Crystal & Symmetry & System & Functional & Result \\
\hline
Ba2AgSb & Fm-3m & As on Sb's site, in the growth that favours it most & r2SCAN+rVV10 with HSE06 band edges & E$_f$(q = 0, E$_F$ = E$_{VBM}$) 0.25 eV \\
cubic Rb$_3$YF$_6$ & Fm$\bar{3}$m & (110) facet, outermost layer 2 F, subsurface Rb$_3$YF$_2$, from the bulk band edges & r²SCAN & conduction band minimum below the vacuum level 1.14 eV \\